Calculated properties

When Cr_Ge in Cu2GeO3 (space group Cc) is calculated with the study of a defect (r²SCAN, against HSE06's band edges), the defect formation energy (DFE) with EF at the center of the band gap, under defect-favoring growth conditions is 0.27 eV.
When interstitial Mg in InAlP2 (space group P-4m2) is calculated with the study of a defect (r²SCAN, against HSE06's band edges), the defect formation energy (DFE) with EF at the center of the band gap, under defect-favoring growth conditions is 1.86 eV and the ΔEf of the interstitial (EF at mid-gap, μ of the pure element) is 0.99 eV.
When Mo_Pt in pyrite PtN2 is calculated with the study of a defect (r²SCAN, against HSE06's band edges), the defect formation energy (DFE) with EF at the center of the band gap, under defect-favoring growth conditions is 2.01 eV.
We ran the study of a defect (r²SCAN, against HSE06's band edges) on interstitial Cl in InGa2AlO6 (space group C2/c) and found that its defect formation energy (DFE) with EF at the center of the band gap, under defect-favoring growth conditions is 5.36 eV and its ΔEf of the interstitial (EF at mid-gap, μ of the pure element) is 4.16 eV.
We ran the study of a defect (r²SCAN+rVV10, against HSE06's band edges) on Cl_Se in zinc-blende MgSe and found that its defect formation energy (DFE) with EF at the center of the band gap, under defect-favoring growth conditions is -0.08 eV.
When interstitial Co in BaBi2O4 (space group C2/m) is calculated with the study of a defect (r²SCAN+rVV10, against HSE06's band edges), the defect formation energy (DFE) with EF at the center of the band gap, under defect-favoring growth conditions is 0.86 eV and the ΔEf of the interstitial (EF at mid-gap, μ of the pure element) is 0.63 eV.
We ran the study of a defect (r²SCAN, against HSE06's band edges) on N on O's site in Ga2Al4O8(O2) (space group Pnnm) and found that its defect formation energy (DFE) with EF at the center of the band gap, under defect-favoring growth conditions is 3.18 eV.
When As_Zr in TaZrN3 (space group Pnma) is calculated with the study of a defect (r²SCAN, against HSE06's band edges), the defect formation energy (DFE) with EF at the center of the band gap, under defect-favoring growth conditions is 4.11 eV and the defect formation energy at mid-gap on the lowest-energy site under the most favorable growth conditions is 4.11 eV.
When Cl_i in Sc2Te3 (space group Fddd) is calculated with the study of a defect (r²SCAN+rVV10, against HSE06's band edges), the defect formation energy (DFE) with EF at the center of the band gap, under defect-favoring growth conditions is 2.62 eV and the ΔEf of the interstitial (EF at mid-gap, μ of the pure element) is 0.47 eV.
We ran the study of a defect (r²SCAN, against HSE06's band edges) on Br_S in Zn3TeS2 (space group Cc) and found that its defect formation energy (DFE) with EF at the center of the band gap, under defect-favoring growth conditions is 0.28 eV.
When H_i in FeGeSi30 (space group P1) is calculated with the study of a defect (r²SCAN, against HSE06's band edges), the defect formation energy (DFE) with EF at the center of the band gap, under defect-favoring growth conditions is 0.63 eV.
When Be_Al in Al2CaBr8 (space group C2/m) is calculated with the study of a defect (r²SCAN+rVV10, against HSE06's band edges), the defect formation energy (DFE) with EF at the center of the band gap, under defect-favoring growth conditions is 0.90 eV.
When Ag on Cd's site in Mg4CdTe5 (space group P3m1) is calculated with the study of a defect (r²SCAN+rVV10, against HSE06's band edges, with one trapped carrier's self-interaction removed), the defect formation energy (DFE) with EF at the center of the band gap, under defect-favoring growth conditions is 0.21 eV.
We ran the study of a defect (r²SCAN, against HSE06's band edges, with one trapped carrier's self-interaction removed) on interstitial Mg in Y3Ga5O12 (space group Ia-3d) and found that its defect formation energy (DFE) with EF at the center of the band gap, under defect-favoring growth conditions is 1.64 eV and its ΔEf of the interstitial (EF at mid-gap, μ of the pure element) is -0.66 eV.
When Pb_As in As2Te2Se (space group R-3m) is calculated with the study of a defect (r²SCAN+rVV10, against HSE06's band edges), the defect formation energy (DFE) with EF at the center of the band gap, under defect-favoring growth conditions is 0.50 eV.
We ran the study of a defect (r²SCAN, against HSE06's band edges) on interstitial Cu in Ca3SbBO3 (space group P63/mmc) and found that its defect formation energy (DFE) with EF at the center of the band gap, under defect-favoring growth conditions is 2.10 eV and its ΔEf of the interstitial (EF at mid-gap, μ of the pure element) is 2.10 eV.
When Cu_i in MgF2 (space group Pbcn) is calculated with the study of a defect (r²SCAN, against HSE06's band edges), the defect formation energy (DFE) with EF at the center of the band gap, under defect-favoring growth conditions is 3.18 eV and the E_f(Cu_i) at EF = E_VBM + Eg/2 with μ_Cu at its elemental value is 3.18 eV.
When As_Te in Zn5Te4Se (space group P3m1) is calculated with the study of a defect (r²SCAN+rVV10, against HSE06's band edges, with one trapped carrier's self-interaction removed), the defect formation energy (DFE) with EF at the center of the band gap, under defect-favoring growth conditions is 0.18 eV.
When Ag_i in Bi4Si3O12 (space group I-43d) is calculated with the study of a defect (r²SCAN, against HSE06's band edges), the defect formation energy (DFE) with EF at the center of the band gap, under defect-favoring growth conditions is 1.93 eV and the ΔEf of the interstitial (EF at mid-gap, μ of the pure element) is 1.93 eV.
We ran the study of a defect (r²SCAN, against HSE06's band edges) on interstitial Ni in Cu2Al2Se3S (space group C2) and found that its defect formation energy (DFE) with EF at the center of the band gap, under defect-favoring growth conditions is 1.76 eV and its ΔEf of the interstitial (EF at mid-gap, μ of the pure element) is 1.67 eV.
When Ir_Cu in GaIn2Cu3Se6 (space group C2) is calculated with the study of a defect (r²SCAN, against HSE06's band edges), the defect formation energy (DFE) with EF at the center of the band gap, under defect-favoring growth conditions is 2.22 eV.
When Cd_i in BeHg4Se5 (space group I-4) is calculated with the study of a defect (r²SCAN+rVV10, against HSE06's band edges), the defect formation energy (DFE) with EF at the center of the band gap, under defect-favoring growth conditions is 0.79 eV and the ΔEf of the interstitial (EF at mid-gap, μ of the pure element) is -0.16 eV.
When Ag_i in PdSi64 (space group P-43m) is calculated with the study of a defect (r²SCAN, against HSE06's band edges), the defect formation energy (DFE) with EF at the center of the band gap, under defect-favoring growth conditions is 2.16 eV and the ΔEf of the interstitial (EF at mid-gap, μ of the pure element) is 2.16 eV.
We ran the study of a defect (r²SCAN+rVV10, against HSE06's band edges) on Te vacancy in Ga2GeTe (space group I-42d) and found that its defect formation energy (DFE) with EF at the center of the band gap, under defect-favoring growth conditions is 2.44 eV.
We ran the study of a defect (r²SCAN, against HSE06's band edges, with one trapped carrier's self-interaction removed) on Ga_Sn in Sn2ZnO5 (space group Cmcm) and found that its defect formation energy (DFE) with EF at the center of the band gap, under defect-favoring growth conditions is 1.20 eV.
When H_i in WO3 (space group P2_1/c) is calculated with the study of a defect (r²SCAN, against HSE06's band edges), the defect formation energy (DFE) with EF at the center of the band gap, under defect-favoring growth conditions is -0.97 eV.
When Mg_i in PbS2 (space group I4/mcm) is calculated with the study of a defect (r²SCAN, against HSE06's band edges), the defect formation energy (DFE) with EF at the center of the band gap, under defect-favoring growth conditions is 2.73 eV and the ΔEf of the interstitial (EF at mid-gap, μ of the pure element) is -0.62 eV.
When Cd_i in sinoite (Si2ON2) is calculated with the study of a defect (r²SCAN, against HSE06's band edges), the defect formation energy (DFE) with EF at the center of the band gap, under defect-favoring growth conditions is 3.72 eV and the ΔEf of the interstitial (EF at mid-gap, μ of the pure element) is 3.72 eV.
When In_Ti in Ti3GeO8 (space group C222) is calculated with the study of a defect (r²SCAN, against HSE06's band edges), the defect formation energy (DFE) with EF at the center of the band gap, under defect-favoring growth conditions is 1.47 eV.
When H_i in clinoenstatite (MgSiO3) is calculated with the study of a defect (r²SCAN, against HSE06's band edges), the defect formation energy (DFE) with EF at the center of the band gap, under defect-favoring growth conditions is 1.20 eV.
We ran the study of a defect (r²SCAN, against HSE06's band edges, with one trapped carrier's self-interaction removed) on Zn_i in Sn2ZrO6 (space group P-31m) and found that its defect formation energy (DFE) with EF at the center of the band gap, under defect-favoring growth conditions is -0.71 eV and its ΔEf of the interstitial (EF at mid-gap, μ of the pure element) is -1.17 eV.
When Fe_Sn in SnBi12O20 (space group I23) is calculated with the study of a defect (r²SCAN, against HSE06's band edges), the defect formation energy (DFE) with EF at the center of the band gap, under defect-favoring growth conditions is -0.46 eV and the defect formation energy at mid-gap on the lowest-energy site under the most favorable growth conditions is -0.46 eV.